Calculated properties

At the r2SCAN level, tetragonal Ti2MnFeIr2Al2 [P-4m2] shows a bulk modulus of 163 GPa.
At the r2SCAN+U level, Ca3YTi4O12 [Pm] shows a bulk modulus of 188 GPa.